First-principles data

Q³ α-cristobalite SiO2(101) surface (4.9 SiOH nm⁻²), band of the Hf-N stretch of NH bonded to Hf and N (mixed with the skeletal bend at NH bonded to Hf and N; one mode per cell) at the reacting site after the step O-HfCl3* + N2H4 → O-HfCl2(NHNH2)* + HCl (earlier: HfCl4 binds at O-H and loses Cl as HCl), slab model with a cell area of 1.6 nm² by GGA-PBEsol (remark: not checked against measurements; another conformer than in r2SCAN+rVV10; the product may have lower forms) → infrared band strength per cell for out-of-plane polarisation 2.2 km/mol
hydroxylated monoclinic HfO2(-111), with 2.3 terminal OH and 2.3 bridging OH per nm², band of the antisymmetric Hf-O stretch of O bonded to four Hf (one mode per cell) at the reacting site before the step O-H* + O-Hf(OH)3* → (O)2Hf(OH)2* + H2O (earlier: HfCl4 binds at O-H and loses Cl as HCl, then H2O replaces the grafted group's Cl with OH, releasing HCl (three times)), 1.3 nm² cell by rev-vdW-DF2 (remark: not checked against measurements; less sure, as it couples to atoms that were held) → infrared band strength per cell for out-of-plane polarisation 4.1 km/mol
bare Si(100), with buckled dimers (p(2×2)), band of the rock of CH3 bonded to N (mixed with the antisymmetric N-C stretch of CH3 bonded to N; the 3rd highest in wavenumber of 3 such; 2 modes per cell) at the reacting site after the step HfCp(NMe2)3 → Hf(C5H5)(NMe2)2* + NMe2*, 1.2 nm² cell by GGA-PBEsol (remark: not checked against measurements; the product may have lower forms) → infrared band strength per cell for out-of-plane polarisation 0.8 km/mol
bare Ru(0001), band of the rock of CH3 bonded to N (the highest in wavenumber of 3 such; one mode per cell) at the reacting site after the step SiMe3* → SiMe2* + Me* (earlier: SiMe3(NMe2) dissociates at its bond to NMe2), 1.0 nm² cell by r2SCAN+rVV10 (remark: not checked against measurements; the product may have lower forms) → infrared band strength per cell for out-of-plane polarisation 2.4 km/mol
H2S-covered zinc-blende ZnS(110) (one molecule per topmost Zn, degree of dissociation into SH and H equal to 1/3), band of the torsion of SH bonded to Zn (mixed with the torsion of SH2 bonded to Zn; one mode per cell) at the reacting site before the step S-H* + HfCl4 → S-HfCl3* + HCl, slab model with a cell area of 1.2 nm² by GGA-PBEsol (remark: not checked against measurements; less sure, as it couples to atoms that were held) → infrared band strength per cell for out-of-plane polarisation 0.3 km/mol
Ge(100)-(2×1), with one H on each dimer atom, band of the antisymmetric C-H stretch of CH3 bonded to N (one mode per cell) at the reacting site after the step Ge-H* + Hf(NEtMe)4 → Ge-NEtMe* + HfH(NEtMe)3, 1.3 nm² cell by GGA-PBEsol (remark: not checked against measurements; the product may have lower forms; rough, from few k-points) → IR intensity per cell summed over both in-plane directions 7.8 km/mol
a-InGaZnO4 (6.9 OH/nm²), band of the O-H stretch of OH bonded to Ga and In (one mode per cell) at the reacting site before the step O-H* + Si(OEt)4 → O-Si(OEt)3* + EtOH, slab model with a cell area of 1.2 nm² by GGA-PBEsol (remark: not checked against measurements; one small patch, and a learned potential made the glass) → infrared band strength per cell for out-of-plane polarisation 12 km/mol
(0001)-oriented β-Si3N4 with 6.0 NH2 and 6.0 NH surface species per nm², band of the Si-N stretch of NH2 bonded to Hf and Si (the lower in wavenumber of 2 such; one mode per cell) at the reacting site after the step N-H* + N-Hf(NH2)3* → (N)2Hf(NH2)2* + NH3 (earlier: HfCl4 binds at N-H and loses Cl as HCl, then NH3 replaces the grafted group's Cl with NH2, releasing HCl (three times)), slab model with a cell area of 1.5 nm² by GGA-PBEsol (remark: not checked against measurements; the product may have lower forms; rough, from few k-points) → IR intensity per cell summed over both in-plane directions 2.7 km/mol
otherwise clean Si0.25Ge0.75(001)-2×1, band of the bend of SiH bonded to two Ge and Si (the lower in wavenumber of 2 such; one mode per cell) at the reacting site before the step Cl* + H* → HCl(g) (at neighbouring atoms of two dimers in one row (Si-Cl and Si-H)), slab model with a cell area of 2.5 nm² by GGA-PBEsol (remark: not checked against measurements; rough, from few k-points) → IR intensity per cell summed over both in-plane directions 80 km/mol
pristine Rh(111), band of the symmetric C-H stretch of CH3 bonded to Al (one mode per cell) at the reacting site after the step AlMe3 → AlMe2* + Me*, slab model with a cell area of 1.0 nm² by GGA-PBEsol (remark: not checked against measurements; the product may have lower forms) → infrared band strength per cell for out-of-plane polarisation 2.7 km/mol
pristine W(110), band of the in-plane vibration of H bonded to three W (mixed with the up-and-down vibration of H bonded to three W; the higher in wavenumber of 2 such; one mode per cell) at the reacting site after the step aniline → NHPh* + H* (aniline dissociates at a bond to H), slab model with a cell area of 1.1 nm² by GGA-PBEsol (remark: not checked against measurements; the product may have lower forms) → infrared band strength per cell for out-of-plane polarisation 0.0 km/mol
a-Al2O3 (7.2 OH/nm²), band of the bend of OH bonded to two Al (the 2nd highest in wavenumber of 3 such; one mode per cell) at the reacting site before the step O-H* + HfCl4 → O-HfCl3* + HCl, slab model with a cell area of 1.1 nm² by GGA-PBEsol (remark: not checked against measurements; one small patch, and a learned potential made the glass; other bonds also changed, which the equation doesn't show) → infrared band strength per cell for out-of-plane polarisation 38 km/mol